First-principles data

Calculations on LiMnVI6 (P312) (double counting: following, kelvin: 600) with PBEsol+DMFT at 600 K, paramagnetic yield a largest long-lived local moment along one axis in paramagnetic DMFT of 4.8 μB and a largest instantaneous local magnetic moment along one axis from DMFT of 4.84 μB.

With PBEsol+DMFT at 600 K, paramagnetic, we obtain for spinel Ni3O4 (double counting: following, kelvin: 600) a largest long-lived local moment along one axis in paramagnetic DMFT of 3.8 μB and a largest instantaneous local magnetic moment along one axis from DMFT of 3.81 μB.

With PBEsol+DMFT at 600 K, paramagnetic, we obtain for Na2TcI6 (R-3) (double counting: following, kelvin: 600) a largest long-lived local moment along one axis in paramagnetic DMFT of 2.9 μB and a largest instantaneous local magnetic moment along one axis from DMFT of 3.15 μB.

With PBEsol+DMFT at 600 K, paramagnetic, we obtain for dilithium cuprate (Immm) (double counting: following, kelvin: 600) a largest long-lived local moment along one axis in paramagnetic DMFT of 0.9 μB and a largest instantaneous local magnetic moment along one axis from DMFT of 0.95 μB.

With PBEsol+DMFT at 1200 K, paramagnetic, we obtain for cobalt metaborate (C2/c) (double counting: following, kelvin: 1200) a largest long-lived local moment along one axis in paramagnetic DMFT of 2.9 μB and a largest instantaneous local magnetic moment along one axis from DMFT of 2.91 μB.

Calculations on double perovskite Ba2NiO6Os (double counting: following, kelvin: 600) with PBEsol+DMFT at 600 K, paramagnetic yield a largest long-lived local moment along one axis in paramagnetic DMFT of 1.9 μB and a largest instantaneous local magnetic moment along one axis from DMFT of 1.91 μB.

With PBEsol+DMFT at 1200 K with a fixed double counting, paramagnetic, we obtain for Fe2NaO4 (P2/m) (double counting: fixed, kelvin: 1200) a largest long-lived local moment along one axis in paramagnetic DMFT of 4.0 μB and a largest instantaneous local magnetic moment along one axis from DMFT of 4.06 μB.

With PBEsol+DMFT at 600 K, paramagnetic, we obtain for vanadium tribromide (P63/mcm) (double counting: following, kelvin: 600) a largest long-lived local moment along one axis in paramagnetic DMFT of 2.0 μB and a largest instantaneous local magnetic moment along one axis from DMFT of 2.34 μB.

Calculations on F6FeSi (P-1) (double counting: following, kelvin: 600) with PBEsol+DMFT at 600 K, paramagnetic yield a largest long-lived local moment along one axis in paramagnetic DMFT of 3.9 μB and a largest instantaneous local magnetic moment along one axis from DMFT of 3.94 μB.

Calculations on Br6CrRu (R3) (double counting: following, kelvin: 600) with PBEsol+DMFT at 600 K, paramagnetic yield a largest long-lived local moment along one axis in paramagnetic DMFT of 3.2 μB and a largest instantaneous local magnetic moment along one axis from DMFT of 3.37 μB.

With PBEsol+DMFT at 600 K with a fixed double counting, paramagnetic, we obtain for FeMo2O4 (I41/amd) (double counting: fixed, kelvin: 600) a largest long-lived local moment along one axis in paramagnetic DMFT of 3.7 μB and a largest instantaneous local magnetic moment along one axis from DMFT of 3.78 μB.

Calculations on copper oxoselenite (C2/m) (double counting: following, kelvin: 600) with PBEsol+DMFT at 600 K, paramagnetic yield a largest long-lived local moment along one axis in paramagnetic DMFT of 0.9 μB and a largest instantaneous local magnetic moment along one axis from DMFT of 0.95 μB.

With PBEsol+DMFT at 600 K with U = 10.3 eV, paramagnetic, we obtain for T-La2CuO4 (I4/mmm) (u: 10.3, double counting: following, kelvin: 600) a largest long-lived local moment along one axis in paramagnetic DMFT of 0.8 μB and a largest instantaneous local magnetic moment along one axis from DMFT of 0.92 μB.

With PBEsol+DMFT at 600 K, paramagnetic, we obtain for AlCrLa2O6 (R-3) (double counting: following, kelvin: 600) a largest long-lived local moment along one axis in paramagnetic DMFT of 2.9 μB and a largest instantaneous local magnetic moment along one axis from DMFT of 3.04 μB.

With PBEsol+DMFT at 1200 K with U = 6 eV and a fixed double counting, paramagnetic, we obtain for Ni7O8 (Fm-3m) (u: 6.0, double counting: fixed, kelvin: 1200) a largest long-lived local moment along one axis in paramagnetic DMFT of 1.8 μB and a largest instantaneous local magnetic moment along one axis from DMFT of 1.82 μB.

With PBEsol+DMFT at 600 K, paramagnetic, we obtain for Br6LiMnRu (P312) (double counting: following, kelvin: 600) a largest long-lived local moment along one axis in paramagnetic DMFT of 4.8 μB.